We ran PBE0 on BiGa4Sb3S8 (space group R-3m) (remark: doubtful: it includes the strain energy of another functional's geometry) and found that its energy of mixing from GaBiS2 and GaSbS2 in the R-3m structure is 1.256 meV/atom.